Computed values

r2SCAN on HSE06 geometries predicts that S on O's site in β-Ga2O3 (C2/m) (charge +1, spin 1/2, on the O site with 3 Ga at a mean 1.91 Å, about C1 symmetry, nucleus: Ga with 3 O at 1.80 to 1.83 Å and 1 S at 2.22 Å, 2.22 Å from the atom with the most spin) (remark: this charge is never the stable one; the isotropic part lacks core polarization; in a test radical the isotropic part was over 25% off the all-electron value) has a gallium-69 contact hyperfine constant of -45.7 MHz and a ⁶⁹Ga anisotropic hyperfine parameter b (A∥ = a + 2b) of -1.77 MHz.
PBEsol on HSE06 geometries predicts that a Ca-on-Ga substitution neighboring a Sc-on-Ga substitution in GaN (charge 0, spin 1/2, about C1 symmetry, nucleus: Ga with 4 N at 1.93 to 1.95 Å, 3.36 Å from the atom with the most spin) (remark: the isotropic part lacks core polarization) has a gallium-69 contact hyperfine constant of -14.6 MHz and a ⁶⁹Ga anisotropic hyperfine parameter b (A∥ = a + 2b) of 0.54 MHz.